First-principles data

A 2D sheet of Bi₄SeS₅ (#6) (3 layers) was studied in PBE+D3(BJ) (remark: doubtful), where its ionization energy equals 5.53 eV.